With MACE-MPA-0 (machine-learned potential), we obtain for Ga2Al2N3As in R3m a formation energy of -0.69 eV per atom.
Calculations on ErMn2As2 in #63 with PBE yield a formation energy of -0.37 eV per atom.
With PBE, we obtain for Pb2SnTiO6 in #99 a formation energy of -1.80 eV per atom.
With PBE, we obtain for ErFe4As12 in Im-3 a formation energy of -0.34 eV per atom.
Calculations on InScAl2N4 in P3m1 with LDA (remark: doubtful: it includes the strain energy of another functional's geometry) yield a formation energy of -1.32 eV per atom.
With PET-OMAD-S (machine-learned potential), we obtain for ZrTaVSi6 in #3 a formation energy of -0.56 eV per atom.
Calculations on ZnAl2CGe in #156 with PBE yield a formation energy of 0.28 eV per atom.
When ZnTe (F-43m) is measured, the formation enthalpy is -119.3 kJ/mol, or -0.6182 eV/atom (298 K). Calculations on sphalerite ZnTe with PBE+D3(BJ) yield a formation energy of -0.38 eV per atom.
Calculations on NbCo6Ge3Si3 in P6mm with r2SCAN (remark: doubtful: it includes the strain energy of another functional's geometry) yield a formation energy of -0.26 eV per atom.
Calculations on BiSbTe3 in Cm (Cm order with 48% unlike pairs) with PBE+D3(BJ) yield a formation energy of -0.18 eV per atom.
Calculations on TaSnS2Se2 in #156 with optB88-vdW (remark: doubtful: it includes the strain energy of another functional's geometry) yield a formation energy of -0.55 eV per atom.
With PBEsol, we obtain for InAlGa2O6 in #146 a formation energy of -2.13 eV per atom.